Computed values

formula & system & method & remark & Al-O Mayer bond order (new bond in the first product) \\
\hline
gas-phase reaction Al(CH3)3 + B(OH)(OSiH3)2 → Al(OB(OSiH3)2)(CH3)2 + CH4 & second reactant: a molecular model of boron's hydroxyl; surface modeled: silica & ωB97X-D3(BJ) & the new group bends back onto the metal, which a surface may not allow & 0.82 \\